First-principles data

## BaCuAuP4 in #43
MACE-MPA-0 (machine-learned potential) results
energy of formation: -0.38 eV/atom

## CoCrP2 in Pmc21, (010) surface, 11.5 Å film
MACE-MPA-0 (machine-learned potential) results
surface energy: 2.16 J/m2

## Na2LiRhH6 in #225, Va_Na⁰ center, supercell of 40 atoms
GGA-PBEsol results
net spin moment of the cell: 0.999 μB
largest spin moment on one atom: 0.135 μB

## Li2Ag2TiS4 in I-42m, Sb substituting for Ti, 1 in 4
MS0 results
calculated widest gap near the Fermi level: 1.054 eV
calculated gap between filled and empty levels: 0.494 eV